## Th6Mn23-type Fe23Zr6
r²SCAN results
μ_0M_s: 1.45 T
spin polarization at EF: -33 %

## MnRbP2O7 in P2_1/c
r²SCAN+U results
B/G ratio: 1.57
longitudinal wave speed cL: 5.53 km/s
transverse sound velocity: 3.25 km/s
average speed of sound: 3.60 km/s
TD: 447 K
minimal lattice thermal conductivity (k_min): 1.2 W m-1 K-1

## EuNaAsS4 in Ama2
HSE results
calculated band-gap energy: 1.38 eV

## Ho3PmLi4Te8 in R-3m
r²SCAN+rVV10 shifted to the HSE06 gap results
refractive index perpendicular to the c axis at 589 nm: 3.28
nc(589 nm): 3.00